{"formula": "(110)-oriented FrAt surface", "sg": "No. 221", "case": "9.9-Å-thick slab", "xc": "r2SCAN", "ionization energy [eV]": 4.88}
{"formula": "LaRuFeP2 (lanthanum ruthenium iron phosphide)", "sg": "No. 119", "xc": "LDA", "remark": "doubtful: it includes the strain energy of another functional's geometry", "formation energy [eV per atom]": -1.07}
{"formula": "Pb4Sn3Te7 (lead tin telluride)", "sg": "No. 2", "case": "V(Te)× (next to 2 Pb and 4 Sn), 28-atom supercell, elemental reference states", "xc": "LDA", "remark": "doubtful: it includes the strain energy of another functional's geometry", "formation energy [eV]": 2.28}
{"formula": "NaBeP (sodium beryllium phosphide)", "sg": "No. 187", "xc": "MACE-MPA-0 (machine-learned potential)", "volume [Å³ per atom]": 17.5}
{"formula": "NaCaCoH6", "sg": "F-43m", "xc": "PBEsol", "volume [Å³ per atom]": 9.1}
{"formula": "Hf2ZrC3 (hafnium zirconium carbide)", "sg": "No. 12", "xc": "r2SCAN", "lattice constant a [Å]": 17.14, "lattice constant b [Å]": 3.298, "lattice constant c [Å]": 5.713}
{"formula": "T′-La2CuO4", "case": "Sc(Cu), sublattice concentration 1/5", "xc": "PBEsol", "density of states within about 0.4 eV of the Fermi level [states/eV per atom]": 0.090}
{"formula": "Ca2Pd6Si (calcium palladium silicide)", "sg": "No. 166", "case": "(0001) face, 20.2-Å-thick slab", "xc": "mBEEF", "remark": "doubtful: it includes the strain energy of another functional's geometry", "surface energy [J/m²]": 1.14}
{"formula": "Sc3Pd2Al3Si (scandium palladium aluminum silicide)", "sg": "No. 157", "case": "Au(Pd), sublattice concentration 1/12", "xc": "r2SCAN", "lattice constant a [Å]": 7.103, "lattice constant c [Å]": 3.620, "mean distance from the doped site to its 9 nearest neighbours [Å]": 2.812, "change in volume per atom [%]": 0.274}
{"formula": "intermetallic PtNi4Cu4", "sg": "No. 139", "xc": "MACE-MPA-0 (machine-learned potential)", "volume [Å³ per atom]": 12.0}
{"formula": "rock-salt ZrN", "sg": "Fm-3m", "case": "(001) surface, 15.9 Å film", "xc": "LDA", "remark": "doubtful: it includes the strain energy of another functional's geometry", "surface energy [J/m²]": 1.92}
{"formula": "(101)-oriented intermetallic Ag2In surface", "sg": "No. 141", "case": "8.2-Å-thick slab", "xc": "r2SCAN", "remark": "doubtful", "density of states within about 0.2 eV of the Fermi level [states/eV per atom]": 0.367}
{"formula": "K2SnSe3 (potassium tin selenide)", "sg": "No. 2", "case": "Sn(i)×, 36-atom supercell, elemental reference states", "xc": "r2SCAN+SOC", "remark": "doubtful: it includes the strain energy of another functional's geometry", "formation energy [eV]": 0.92}
{"formula": "Ag2HgSiS2Se2", "sg": "No. 5", "xc": "r2SCAN", "calculated widest gap near the Fermi level [eV]": 0.643, "calculated gap between filled and empty levels [eV]": 0.643}
{"formula": "Ti3PtSi4", "sg": "Pm", "case": "neutral Ti-on-Pt antisite, 32-atom cell", "xc": "PBEsol+DMFT", "largest lasting moment of a d shell in the paramagnet [μB]": 0.143, "largest instantaneous moment of a d shell [μB]": 1.649}
{"formula": "Zr4Zn2S", "sg": "C2/m", "case": "(100) surface, 13.3 Å film", "xc": "r2SCAN", "work function [eV]": 3.69}